First-principles data

rev-vdW-DF2 on r²SCAN+rVV10 geometries run on amorphous sp²-bonded BN, reaction B-N + H2S → B-SH + H-N of one molecule with one B-N bond, at one 1.51 Å bond picked as typical, with the attacked B bonded to 3 N, and the leaving N to 3 B at angles of 102° and 125° to the bond (remark: barely checked against measurements; the glass is a bond-switching model; probably about 0.2 eV too low, to judge by coupled cluster on molecules; the highest of 3 saddles; a higher saddle may lie on the way) finished: transition-state energy relative to the gas-phase molecule and pristine glass = 2.83 eV, ΔE‡ relative to the molecule's lowest minimum beside the bond = 2.95 eV